{"compound": "methylated amorphous SiO2 (a model of SiOCH), with 2.8 Si-CH3 and 1.4 OH per nm², carrying the product of Ru(chd)(CO)3 → Ru(chd)(CO)2* + CO", "system": "reaction Ru(chd)(CO)2* + H2 → RuH(CO)2(chd·H)* (and then RuC8H10O2 leaves to the gas), 1.45 nm² cell, gas at 10 Pa", "method": "transition-state theory on ωB97M-V//r²SCAN+rVV10", "remark": "not checked against measurements; one patch of a glass that a learned potential made; the slab may have a lower form", "log k (base 10, k in s⁻¹) for the surface reaction from the adsorbed state at 250 °C": 6.1}